Formula	Symmetry	Case	Theory	E_form [eV/atom]	experimental value
Sc6WO12	R-3, #148	-	r²SCAN	-3.57	formation enthalpy -6577.2 kJ/mol
CuSn2SbTe4	R3m, #160	-	r²SCAN	-0.16	-
Mg7Co4CuH24	R3m, #160	-	r²SCAN	-0.21	-
HfTe3	P21/m	-	vdW-DF3-opt2	-0.62	-
FeNi3	P63/mmc, #194	-	r²SCAN	-0.11	-
LiScNiGa	F-43m	-	r²SCAN	-0.48	-
HgTe2	Pa-3, #205	ISPIN = 1	r2SCAN+rVV10	-0.01	-
Cu2ZrO4	I41/a	-	r2SCAN+U	-2.08	-
Ca2HfTaO6	P21/c, #14	-	r²SCAN	-3.34	-
MgCN2	R-3m, #166	-	r2SCANh	-0.75	formation enthalpy -61 kcal/mol, or -0.661 eV/atom (298 K)
NbGe2	Fddd, #70	-	r²SCAN	-0.30	NbGe2 (hexagonal, P6222): formation enthalpy -87.1 kJ/mol (298 K, derived from disproportionation temperature and thermodynamic data)
CeBiNSe2	P4/nmm, #129	-	r²SCAN	-1.14	-
Pb4Sn2Ta2O13	C2221, #20	-	r²SCAN	-2.13	-
Zn2Ge2As3P	C2, #5	-	HSE06	-0.24	-
Tl3MoNF5	P1	-	r2SCANh	-1.91	-
MgZnBr4	Cmcm, #63	-	r²SCAN	-1.32	-
Ba3BN3	Cmcm	-	r²SCAN	-1.01	-
Zn3BeS4	I-42m, #121	-	r²SCAN	-1.03	-
Li3Ta2NbIr3Ga3	P3m1, #156	-	r2SCAN+rVV10	-0.65	-
MgHfO3	R3c, #161	-	r²SCAN	-3.44	-
BaSb2F12	P-1, #2	-	r2SCAN+rVV10	-2.94	-
RhSbO4	I41md	-	r²SCAN	-1.30	-
CaZnO2	Cmc21, #36	-	r²SCAN	-2.36	-
Rb2UWSb2O12	C2/m, #12	-	r²SCAN	-2.27	-